Compound & Space group & System & Method & Remark & Result \\
\hline
sp²-bonded a-BN & - & one Cl2 molecule, most stable location in one simulation box, center-to-nearest-atom distance in undisturbed glass: 3.02 Å, shortest contact: Cl···N 2.34 Å & PBE0-D3(BJ) on r²SCAN+rVV10 geometries & not checked against measurements; the glass is a bond-switching model; for the intact gas, which may also react with the glass & solution energy (from the free gas, negative if bound) -0.51 eV \\
hafnium(III) nitride (HfN) & Fm-3m & substitutional sodium on the hafnium site (Na_Hf), rich limits from the elemental reference phases or the onset of spontaneous vacancy formation, neglecting secondary compound phases & RPBE on r²SCAN geometries & not checked against measurements & solution energy (Hf-rich, Na from bulk Na) 0.85 eV; solution energy (N-rich, Na from bulk Na) 0.09 eV \\
iridium (Ir) & Fm-3m & fluorine interstitial (F_i), ground-state site, F–Ir coordination number 4, fluorine uptake from HF with H2 evolution & PBEsol on rescaled r²SCAN geometries & not checked against measurements & solution energy (without zero-point energy) 7.41 eV; solution energy (with zero-point energy from r2SCAN) 7.39 eV \\
ruthenium monoaluminide (RuAl) & Pm-3m & substitutional iron on the ruthenium site (Fe_Ru), rich limits from the elemental reference phases or the onset of spontaneous vacancy formation, neglecting secondary compound phases & optB86b-vdW on r²SCAN geometries & not checked against measurements & solution energy (Ru-rich, Fe from bulk Fe) 0.58 eV; solution energy (Al-rich, Fe from bulk Fe) -0.67 eV \\
an extra Mo atom in amorphous HfAl2O5 & - & charge +2, Fermi level at mid-gap, mean over cells' lowest sites & r²SCAN+rVV10 on r²SCAN geometries & not checked against measurements; a learned potential made the glass; the glass settled further in some cells & solution energy (against bulk Mo) 2.13 eV; solution energy (against a free Mo atom) -3.85 eV \\
tungsten mononitride (WN) & Pm-3m & substitutional zinc on the nitrogen site (Zn_N), rich limits from the elemental reference phases or the onset of spontaneous vacancy formation, neglecting secondary compound phases & RPBE on r²SCAN geometries & not checked against measurements & solution energy (W-rich, Zn from bulk Zn) 2.51 eV; solution energy (N-rich, Zn from bulk Zn) 2.99 eV \\
densified a-SiO2 & - & one CO molecule, most stable location in one simulation box, center-to-nearest-atom distance in undisturbed glass: 2.56 Å, shortest contact: C···O 2.69 Å & rev-vdW-DF2 on r²SCAN+rVV10 geometries & not checked against measurements; the glass is a bond-switching model & solution energy (from the free gas, negative if bound) 0.00 eV \\
cobalt monoaluminide (CoAl) & Pm-3m & carbon interstitial (C_i), most favorable C site, 2 Co + 4 Al coordination, μ_C = μ(diamond) & r²SCAN+rVV10 on rescaled r²SCAN geometries & not checked against measurements; run without spin, though r2SCAN would give the crystal moments & solution energy (without zero-point energy) 3.81 eV \\
dititanium nitride (Ti2N) & P4_2/mnm & substitutional germanium on the nitrogen site (Ge_N), rich limits from the elemental reference phases or the onset of spontaneous vacancy formation, neglecting secondary compound phases & optB86b-vdW on r²SCAN geometries & not checked against measurements & solution energy (Ti-rich, Ge from bulk Ge) 1.75 eV; solution energy (N-rich, Ge from bulk Ge) 6.11 eV \\
non-crystalline SiOCN with 11 atom % H (represented by Si40O40N18C10H14) & - & one NH3 molecule, most stable location in one simulation box, center-to-nearest-atom distance in undisturbed glass: 2.18 Å, shortest contact: N···H 2.12 Å & r²SCAN+rVV10 & not checked against measurements; the glass is a bond-switching model & solution energy (from the free gas, negative if bound) -0.65 eV; zero-point correction to the solution energy 0.06 eV \\
organosilicate glass (SiCOH) with CH3/Si = 2/3 (Si27C18O45H54 model) & - & one Kr atom, most stable location in one simulation box, center-to-nearest-atom distance in undisturbed glass: 2.87 Å, shortest contact: Kr···H 2.97 Å & r²SCAN on r²SCAN+rVV10 geometries & not checked against measurements; the glass is a bond-switching model & solution energy (from the free gas, negative if bound) -0.05 eV \\
a-SiCN:H with 39 at.% H (modeled as Si36N22C28H54) & - & one Ne atom, most stable location in one simulation box, center-to-nearest-atom distance in undisturbed glass: 2.72 Å, shortest contact: Ne···H 2.73 Å & r²SCAN+rVV10 & not checked against measurements; the glass is a bond-switching model & solution energy (from the free gas, negative if bound) -0.12 eV; zero-point correction to the solution energy 0.01 eV \\